Simulation summary

At the DFT-LDA level, neutral Te on the Se site (Te_Se) (site 3 of 6) in Mo3Se6Te2W (#156) (pure-element reservoirs, 36-atom supercell) (remark: doubtful: it includes the strain energy of another functional's geometry) shows a ΔEf of 0.63 eV.
According to MACE-MPA-0 (machine-learned potential), a neutral Si vacancy (V_Si) (site 3 of 3) in open-framework silicon (Si24) (pure-element reservoirs, 36-atom supercell) has a ΔEf of 2.45 eV.
According to PBE+D3, a neutral missing Cd atom (V_Cd) (site 1 of 2) in CdMgO3Zn (#8) (pure-element reservoirs, 36-atom supercell) (remark: doubtful: it includes the strain energy of another functional's geometry) has a ΔEf of 5.14 eV.
At the MACE-MPA-0 (machine-learned potential) level, a neutral O interstitial defect (O_i) in Cl5KNa4 (#12) (pure-element reservoirs, 30-atom supercell) shows a ΔEf of 0.91 eV.
According to PET-OMat-S (machine-learned potential), a neutral C interstitial defect (C_i) in CoSi2 (cobalt disilicide) (#139) (in-plane strain: -1.2% biaxial, plane: (001), cell size: 24 atoms, μ_Si at the Si-rich limit) has a ΔEf of 3.14 eV.
At the r²SCAN level, neutral Nb on the Hf site (Nb_Hf) in Hf2N6NbTa3 (#187) (pure-element reservoirs, 48-atom supercell) (remark: doubtful: it includes the strain energy of another functional's geometry) shows a ΔEf of 0.85 eV.
At the GGA-PBE level, a neutral N interstitial defect (N_i) in Si4TaTi3 (#47) (pure-element reservoirs, 32-atom supercell) shows a ΔEf of 0.52 eV.
According to GGA-PBE, a neutral Y vacancy in LaYAl2O6 (R32) (40-atom cell, from the pure elements) has a ΔEf of 11.63 eV.
At the r²SCAN level, a neutral missing Th atom (V_Th) in beta-thorium tetrachloride (30-atom host supercell, Cl-rich regime) (remark: doubtful: the cell, or its vacuum, may be too small for this result) shows a ΔEf of 1.10 eV.
At the GGA-PBEsol level, a neutral missing Se atom (V_Se) (site 3 of 4) in Cd3SSe2 (#8) (pure-element reservoirs, 36-atom supercell) shows a ΔEf of 2.47 eV.
At the SevenNet-0 (machine-learned potential) level, a neutral missing O atom (V_O) in SnO2 (tin dioxide) (#137) (24-atom host supercell, Sn-rich regime) shows a ΔEf of 0.96 eV.
At the GGA-PBE level, a neutral La self-interstitial (La_i) in B1 lanthanum monoselenide (32-atom host supercell, Se-rich regime) shows a ΔEf of 9.03 eV.
At the DFT-LDA level, a neutral O self-interstitial (O_i) in tetragonal tungsten trioxide (#129) (32-atom host supercell, O-rich regime) (remark: doubtful: it includes the strain energy of another functional's geometry) shows a ΔEf of 2.96 eV.
At the GGA-PBE level, a neutral missing Ge atom (V_Ge) (next to 1 Ge and 3 Si) in GeSi (#25) (32-atom host supercell, Ge-rich regime) shows a ΔEf of 3.31 eV.
At the SevenNet-0 (machine-learned potential) level, neutral Zr on the Hf site (Zr_Hf) in HfZrO4 (HZO) (#88) (pure-element reservoirs, 24-atom supercell) shows a ΔEf of 0.62 eV.
According to MACE-MPA-0 (machine-learned potential), a neutral Li interstitial defect (Li_i) in AlGa4InN6 (#156) (pure-element reservoirs, 36-atom supercell) has a ΔEf of 0.14 eV.
According to PET-OMat-S (machine-learned potential), a neutral missing Ti atom (V_Ti) (5-fold site) in BaSrTi2O6 (BST50) (#99) (pure-element reservoirs, 30-atom supercell) has a ΔEf of 14.05 eV.
At the GGA-PBE level, a neutral As-on-Al antisite (next to 1 As and 3 P) in Ga2Al2PAs3 (P3m1) (32-atom cell, from the pure elements) shows a ΔEf of 2.23 eV.
According to GGA-PBE, a neutral Si vacancy (next to 9 Si, 2 Ti and 3 Zr) in ZrTiSi4 (F222) (36-atom cell, from the pure elements) has a ΔEf of 2.31 eV.
At the GGA-PBEsol level, a neutral missing Al atom (V_Al) in AlAsGa3P3 (#156) (pure-element reservoirs, 32-atom supercell) (remark: doubtful) shows a ΔEf of 4.46 eV.
At the r2SCAN+rVV10 level, a neutral H interstitial defect (H_i) in Co6NbTa (#187) (pure-element reservoirs, 24-atom supercell) shows a ΔEf of -0.16 eV.
At the r²SCAN level, a neutral As self-interstitial (As_i) in CuPt-ordered AsGa2Sb (#160) (pure-element reservoirs, 28-atom supercell) (remark: doubtful: it includes the strain energy of another functional's geometry) shows a ΔEf of 2.79 eV.
At the GGA-PBE level, a neutral missing Cu atom (V_Cu) (site 2 of 2) in kesterite-type CZTSe (pure-element reservoirs, 32-atom supercell) shows a ΔEf of 0.50 eV.
At the r²SCAN level, a neutral missing S atom (V_S) in MoSSe3W (#156) (pure-element reservoirs, 24-atom supercell) (remark: doubtful: it includes the strain energy of another functional's geometry) shows a ΔEf of 3.49 eV.
According to MACE-MPA-0 (machine-learned potential), a neutral Ga self-interstitial (Ga_i) in AlGa2P3 (#156) (pure-element reservoirs, 36-atom supercell) has a ΔEf of 1.98 eV.
According to MACE-MPA-0+D3(BJ) (machine-learned potential), a neutral S-on-In antisite (next to 1 In and 3 S) in In2SeS (P-6m2) (under +0.8% of biaxial strain in the (0001) plane, 32-atom cell, from the pure elements) has a ΔEf of 2.38 eV.
At the GGA-PBE level, a neutral missing P atom (V_P) (site 3 of 3) in AsIn6P5 (#21) (pure-element reservoirs, 24-atom supercell) shows a ΔEf of 2.37 eV.
At the PET-OMAD-S (machine-learned potential) level, a neutral missing Cu atom (V_Cu) in CuPd3 (#139) (32-atom host supercell, Cu-rich regime) shows a ΔEf of 1.56 eV.
At the DFT-LDA level, neutral Ga on the P site (Ga_P) (site 3 of 5) in AsGa6P5 (#156) (pure-element reservoirs, 36-atom supercell) (remark: doubtful) shows a ΔEf of 2.41 eV.
According to GGA-PBE, a neutral missing Cl atom (V_Cl) (site 1 of 2) in Cl4I2Li3Na3 (#10) (pure-element reservoirs, 24-atom supercell) (remark: doubtful: it includes the strain energy of another functional's geometry) has a ΔEf of 4.50 eV.
At the GGA-PBEsol level, a neutral missing Sn atom (V_Sn) (next to 4 Al, 1 Ga and 4 Mn) in AlGaMn2Sn2 (#99) (pure-element reservoirs, 24-atom supercell) shows a ΔEf of 2.08 eV.
According to optB88-vdW, a neutral missing Mg atom (V_Mg) (site 1 of 3) in MgO2Zn (#156) (pure-element reservoirs, 36-atom supercell) (remark: doubtful: it includes the strain energy of another functional's geometry) has a ΔEf of 9.12 eV.